First-principles data

compound & space group & case & method & remark & result \\
\hline
cubic antiperovskite Ca3GeO & - & - & LDA & doubtful: it includes the strain energy of another functional's geometry & formation energy -1.78 eV/atom \\
LaFI2 & - & ultrathin sheet, two layers, turned 180°, I over La & TASK & - & electron affinity 3.16 eV \\
NdReGe & P4/nmm & - & PBEsol & - & volume 20.1 Å³/atom \\
SiGe3C & No. 44 & - & PBEsol & - & density of states within about 0.4 eV of the Fermi level 0.069 states/eV per atom \\
LuIrAl2 & No. 63 & - & MACE-MPA-0 (machine-learned potential) & - & volume 18.2 Å³/atom \\
SrRhO & No. 131 & - & PBEsol & - & volume 17.7 Å³/atom \\
Sb2SSe2 & - & ultrathin sheet, two layers, parallel, Se over Se & HSE03 & - & ionization energy 5.50 eV \\
Zr2V2GeSi & No. 99 & - & SevenNet-0 (machine-learned potential) & - & formation energy -0.73 eV/atom \\
L21 FeCo2Ge & - & - & r²SCAN & - & density of states within about 0.4 eV of the Fermi level 0.232 states/eV per atom; shear modulus (Hill average) 102.4 GPa; Young's modulus (Hill average) 264.4 GPa; elastic constant C11 300.5 GPa; elastic constant C12 166.4 GPa; elastic constant C44 136.0 GPa \\
ZrIr2Cu & P4/mmm & - & PET-OMat-S (machine-learned potential) & - & shear modulus (Hill average) 96.95 GPa; Young's modulus (Hill average) 252.3 GPa; elastic constant C11 301.9 GPa; elastic constant C12 151.7 GPa; elastic constant C13 171.1 GPa; elastic constant C33 314.0 GPa \\
NdCo2In & No. 51 & - & PET-OMat-S (machine-learned potential) & - & volume 19.1 Å³/atom \\
SrPbH2O2ClBr & No. 156 & 1 + 1 superlattice & PBEsol & - & volume 18.9 Å³/atom \\
CoNiInSb & Pmn21 & - & r²SCAN & - & density of states within about 0.4 eV of the Fermi level 0.629 states/eV per atom \\
Fe6SiGe & No. 200 & 1 + 1 superlattice & r²SCAN & - & orbital moment of the most magnetic element 0.062 μB; Poisson's ratio (Hill average) 0.292; longitudinal speed of sound in a polycrystal 6.095 km/s; transverse speed of sound in a polycrystal 3.302 km/s; elastic Debye temperature 478.9 K \\
Pt4CoNi & P4/mmm & 1 + 1 superlattice & SevenNet-l3i5 (machine-learned potential) & - & shear modulus (Hill average) 84.58 GPa; Young's modulus (Hill average) 224.6 GPa; Poisson's ratio (Hill average) 0.328; longitudinal speed of sound in a polycrystal 4.280 km/s; transverse speed of sound in a polycrystal 2.167 km/s; elastic Debye temperature 301.5 K \\
Ti4Sn2CP & No. 187 & 2 + 2 superlattice & OFR2 & - & density of states within about 0.4 eV of the Fermi level 0.605 states/eV per atom \\
Ti2W2Co2CuAg & Pm & 1 + 1 superlattice & r²SCAN & - & bulk modulus 190 GPa \\
ZrSeHI & - & ultrathin sheet, two layers, parallel, Se over H & r²SCAN & doubtful & electron affinity 2.57 eV \\
Sc2AgMg & No. 63 & - & r²SCAN & - & lattice constant a 6.969 Å; lattice constant b 10.04 Å; lattice constant c 4.882 Å; density 4.317 g/cm³; mean distance to the nearest neighbour 2.940 Å; mean distance from Mg to its 14 nearest neighbours 3.218 Å \\
TaTiCo2Pt2Al2 & No. 25 & 1 + 1 superlattice & r²SCAN & - & density 11.70 g/cm³; mean distance to the nearest neighbour 2.569 Å; lattice constant a 3.651 Å; lattice constant b 5.545 Å; lattice constant c 5.546 Å; mean distance from Ti to its 12 nearest neighbours 2.712 Å \\
Mn3Fe3Co2 & Pmm2 & 1 + 1 superlattice & MEAM (force field) & - & bulk modulus 178 GPa \\
MgZnS2 & P3m1 & 1 + 1 superlattice & r²SCAN & - & bulk modulus 68 GPa \\
MnFeIr4Co2 & No. 47 & 1 + 1 superlattice & r²SCAN+rVV10 & - & net magnetic moment 0.99 μB/atom \\
CsAuHgTeSe & No. 39 & 1 + 1 superlattice & r²SCAN & - & volume 35.1 Å³/atom \\